Pb2SnLa in P4/mmm, no. 123
functional: PET-OMat-S (machine-learned potential)
V/N: 29.9 Å^3/atom

ordered Ge0.25Si0.75O2 in C2, no. 5, neutral Cu_i, supercell of 24 atoms
functional: PBEsol
calculated widest gap in the density of states around EF: 1.765 eV
calculated energy separation between the highest filled and lowest empty states: 0.341 eV

MgZnCd4O6 in Cm
functional: PBE
crystallographic density Dx: 5.800 g/cm3
average nearest-neighbor distance: 2.085 angstrom
a: 12.90 angstrom
cell length b: 3.501 angstrom
cell parameter along the c axis: 8.302 angstrom
β angle of the conventional unit cell: 104.0 °

half-Heusler NiTiSi(110), thickness t = 9.9 Å
functional: MACE-MPA-0+D3(BJ) (machine-learned potential)
surface formation energy: 2.69 J/m^2

GaIn2AsSb2(010) in Imm2, no. 44, thickness t = 20.2 Å
functional: PBE+D3
remark: doubtful: the k-points may have missed a band edge, or a crossing of bands
E_vac − E_VBM: 4.54 eV

TaTiSi2(11-20) in R-3m, no. 166, thickness t = 7.2 Å
functional: PBE
surface formation energy: 1.81 J/m^2

WMoS4 in Pmma, neutral Cu interstitial, 24-atom cell, from the pure elements
functional: rev-vdW-DF2
formation energy E_f: 1.56 eV

beta-lithium orthophosphate in Pmn2_1, no. 31, Si_P, 1/4 substitution
functional: PET-OMat-S (machine-learned potential)
substitutional energy: 1.74 eV

ScIn2AlN4, (010) film, about 8 Å thick (on the ordered crystal's own axes), with Sb for the outermost N
functional: PBEsol
E_vac − E_VBM: 5.35 eV

GaIn3As2P2 in Amm2, no. 38
functional: MACE-MPA-0+D3(BJ) (machine-learned potential)
transverse acoustic velocity vT in polycrystalline form: 2.261 km s⁻¹
θD^el: 255.4 K

Na2Bi2S3Te in Cm, (010) surface, 6.3 Å film
functional: PBE
average nearest-neighbor distance: 2.666 angstrom
slab thickness between the outermost nuclei: 4.620 angstrom
min. internuclear distance: 2.450 angstrom

Cd2ZnS3 in I-4m2, (100) surface, 8.1 Å film
functional: PBE
E_vac − E_CBM: 4.21 eV

NbCo3Li2O8 in R-3m, no. 166, Mg_Co, 1/6 substitution
functional: PBE
M_tot per cell: 0.999 μB
largest local magnetic moment (spin contribution): 0.216 μB

WZ aluminium arsenide(11-20), thickness t = 10.0 Å
functional: RPBE+D3
calculated minimum direct band gap: 1.776 eV
measured: bulk AlAs (F-43m): smallest direct gap 2.9 eV (300 K)

Al9NbTi2 in P-1, no. 2, neutral V_Al (site 2 of 4), supercell of 24 atoms
functional: vdW-DF2
D(E) averaged from about 0.4 eV below to about 0.4 eV above EF: 0.541 states/eV per atom

GaBAs2 in R3m
functional: HSE03
calculated minimum direct band gap: 0.817 eV

Ni2Co2Fe, film, in (100) orientation,, ≈11-Å-thick layer, indices in the ordered crystal's lattice basis
functional: PBE
D(E) averaged from about 0.2 eV below to about 0.2 eV above EF: 1.163 states/eV per atom
spin polarisation near the Fermi level: -72.94 %
largest local magnetic moment (spin contribution): 2.663 μB

Zn4CdS4Te(010) in R3m, no. 160, thickness t = 6.0 Å
functional: PBEsol
E_vac − E_CBM: 3.62 eV

SnGe2SeTe2(11-20) in P3m1, no. 156, thickness t = 6.3 Å
functional: PBEsol
E_vac − E_CBM: 4.31 eV

CaAsTe3 in R-3, no. 148, isolated sheet, thickness of 2 layers
functional: r2SCAN+D4
E_vac − E_CBM: 4.69 eV

MgGeP2 in I-42d, (110) surface, 6.2 Å film
functional: PBEsol
E_vac − E_VBM: 5.12 eV

δ-Al3Pd2
functional: PBE
a: 4.233 angstrom
cell parameter along the c axis: 5.235 angstrom
measured: a = 4.21, c = 5.15 Å

AuZn in P63/mmc, (11-20) surface, 8.1 Å film
functional: PBE
average nearest-neighbor distance: 2.617 angstrom
slab thickness between the outermost nuclei: 6.389 angstrom
min. internuclear distance: 2.582 angstrom

Mg2SrN2(11-20) in P-3m1, no. 164, thickness t = 5.5 Å
functional: LDA
E_vac − E_CBM: 3.48 eV

Mn2CaSe4 in Fd-3m, no. 227
functional: PBEsol
remark: not the ground state
crystallographic density Dx: 4.580 g/cm3
average nearest-neighbor distance: 2.601 angstrom
a: 11.06 angstrom
average distance from Ca to its 4 nearest neighbors: 2.745 angstrom

Al2O3 in R-3, neutral O vacancy, 40-atom cell, O-rich
functional: r2SCAN+rVV10
remark: doubtful: it includes the strain energy of another functional's geometry
formation energy E_f: 7.53 eV

GaS, neutral S-on-Ga antisite in a sheet, 36-atom cell
functional: PBE
remark: doubtful
E_vac − E_VBM: 6.07 eV

Ga2TeSSe in Cc, no. 9
functional: PBEsol
V/N: 25.5 Å^3/atom

LaBiAl2O6 in R3
functional: MACE-MPA-0 (machine-learned potential)
V/N: 11.4 Å^3/atom

As2S3 in P21/c, sheet, 1 layer
functional: r2SCAN+rVV10
calculated electronic band gap: 2.27 eV
measured: bulk As2S3 (monoclinic, P21/c): band gap 2.5 eV

ordered Mg0.2Cd0.8Se(11-20) in R3m, no. 160, thickness t = 4.4 Å
functional: PBEsol+D3
remark: doubtful: it includes the strain energy of another functional's geometry
surface formation energy: 0.49 J/m^2

BaGeO3 in P212121
functional: r2SCAN
V/N: 17.1 Å^3/atom